Compound  Space group  Method  Result
Ti8Ge2C3N3  P-3m1  r²SCAN  shear modulus 149 GPa; Young's modulus (Y) 362 GPa; Poisson coefficient 0.22; ρ 5.52 g cm⁻³; bulk modulus 214 GPa; universal anisotropy index A^U 0.01
La4SbP3  No. 47  r2SCAN+rVV10  Bader partial charge averaged over La sites 1.68 e; Bader partial charge averaged over Sb sites -1.53 e; Bader partial charge averaged over P sites -1.73 e